At the HSE12s level, Ca₃Bi₂ in P-3m1 (remark: doubtful: it relaxed to a cell whose proportions differ from the given one's by over 8%) shows a wavenumber of the lowest-lying optical phonon at the Brillouin zone centre (negative if imaginary) of 58.29 cm-1. At the HSE06 hybrid DFT level, Au₂Ga₂SeTe₃ in C2 (remark: doubtful: the gap is so narrow that the bands may be inverted) shows a hole conductivity effective mass (directional harmonic mean) of 0.062 m0. According to SG4, CsYBiH in P3m1 has a mean atomic volume of 37.0 Å3/atom. At the r2SCAN meta-GGA level, AuAlSe₂ in I-42d shows a heat of formation of -0.56 eV per atom.